When an Al3P2As(11-20) slab (P3m1, #156) (5.9 Å film) is calculated with PET-OMat-S (machine-learned potential), the surface energy is 0.85 J/m2.

When a silicon-on-aluminum substitution (site 2 of 3) in Ga4Al3As7 (Cm, #8) (1 in 6) is calculated with DFT-r2SCAN, the calculated widest gap near the Fermi level is 1.267 eV and the calculated gap between filled and empty levels is 0.000 eV.

We ran DFT-PBEsol on a BeCo2Si(110) slab (Fm-3m, #225) (3.8 Å film) and found that its work function is 5.02 eV.

We ran DFT-PBEsol on PdNiSi2 (P21, #4) and found that its volume is 12.6 Å³/atom.